Computed values

[r2SCAN ΔSCF on r2SCAN+rVV10 geometries] surface-hydroxylated (0001) α-Al2O3 (areal density of bridging OH = 15.3 nm⁻²), Al atom (bonded to 3 C, and to O of the surface) of intact adsorbed Al(iBu)3, surface coverage 0.73 nm⁻² (remark: its lab check passed, but had no case like this; its calibration, in a metal, may not carry over): Al 2p3/2 core ionization energy (relative to the vacuum level of the surface with no adsorbate, calibrated using one experimental peak) = 76.67 eV
[r2SCAN ΔSCF on r2SCAN+rVV10 geometries] clean Al(111), surface Al atom (bonded to 8 Al, and to O of the adsorbate; level with the adsorbate-free surface's top heavy atom; one of 2 alike) beside the adsorbed product of the step OMe* → O* + CH3* (earlier: OMe is adsorbed alone), surface coverage 0.91 nm⁻² (remark: its lab check passed, but had no case like this; the product may have lower forms): Al 2p3/2 core-level binding energy relative to EF (calibrated against one experimental peak) = 73.10 eV, Al 2p3/2 chemical shift referenced to the substrate's own Al 2p3/2 line = 0.45 eV, ΔBE_initial(Al 2p3/2) vs. substrate peak = 0.34 eV, screening component of the substrate-referenced aluminum 2p3/2 binding-energy shift = 0.11 eV
[HSE06 ΔSCF on r2SCAN+rVV10 geometries] β-Si3N4(0001) with 6.0 F and 6.0 NH per nm², Al atom (bonded to 2 C and Cl, and to F of the surface) of intact adsorbed AlMe2Cl, coverage 0.67 per nm² (remark: its lab check passed, but had no case like this; its calibration, in a metal, may not carry over): Al 2p3/2 core ionization energy (relative to the vacuum level of the surface with no adsorbate, calibrated using one experimental peak) = 79.04 eV
[HSE06 ΔSCF on r2SCAN+rVV10 geometries] α-cristobalite SiO2(101) with 4.9 NH2 per nm², Al atom (in AlCl2; bonded to 2 Cl, and to 2 N of the surface) of the adsorbed product of the step N-H* + AlCl3 → N-AlCl2* + HCl, coverage 0.61 per nm² (remark: its lab check passed, but had no case like this; one of several forms of this termination; the surface is metastable, as it has a lower form; its calibration, in a metal, may not carry over; the product may have lower forms): Al 2p3/2 core ionization energy (relative to the vacuum level of the surface with no adsorbate, calibrated using one experimental peak) = 78.93 eV